## bilayer of GaSe-type GaInS2 (S-In-Ga-S from the bottom) on ZrS2 with its upper layer shifted 5/12 of the cell's long diagonal from AbC CaaC stacking, stacking letters from the bottom up, uppercase anions and lowercase cations, common strained lattice, AbC AbbA at a shift of 1/3
r²SCAN+rVV10 results
remark: not checked against measurements
energy relative to AbC AbbA stacking: 9.23 meV per unit cell
interlayer spacing between the facing atomic planes: 3.094 Å
electrostatic potential step (vacuum above minus below): 440.1 mV